1. PtMnSe4 (C2/m): rev-vdW-DF2 volume per atom 20.4 Å^3/atom
2. Al5P3As2 (C2): DFT-HSE06 theoretical band gap E_g 2.18 eV